formula	space group	system	functional	result
Mn2Al5	R-3m	-	LDA	N(E) within ~0.4 eV of EF 0.444 states/eV per atom
Pt5PdTe12	C2/m	Cl atom occupying a Te lattice site (site 1 of 4), site fraction 1/24	rVV10	N(E) within ~0.4 eV of EF 0.423 states/eV per atom
Ba2TiRuO6	Cmmm	-	HSE06	N(E) within ~0.4 eV of EF 0.093 states/eV per atom; spin polarization near the Fermi level -99.98 %; highest spin magnetic moment among all atomic sites 1.272 μ_B
Y2AuAg3	P4mm	Ca atom occupying an Y lattice site (next to 6 Ag and 4 Au), site fraction 1/8	HSE06	N(E) within ~0.4 eV of EF 0.308 states/eV per atom
Hf3TiN4	Cmmm	-	mBEEF	N(E) within ~0.4 eV of EF 0.380 states/eV per atom
TiPt2S2Se4	P-3m1	-	vdW-DF-C09	N(E) within ~0.4 eV of EF 0.296 states/eV per atom
L12 Pt3Al	-	-	HISS	N(E) within ~0.4 eV of EF 0.459 states/eV per atom
SrCu2O3	Cmmm	C atom occupying an O lattice site (6-fold site), 5.56% C substitution	r2SCAN	N(E) within ~0.4 eV of EF 0.380 states/eV per atom